Simulation summary

| Formula | Symmetry | Functional | Mean bond length at the Ba site for 6-fold coordination [angstrom] | Mean bond length at the Ca site for 6-fold coordination [angstrom] |
|---|---|---|---|---|
| BaCaPdO4 | P2/m | HSE06 | 2.637 | 2.337 |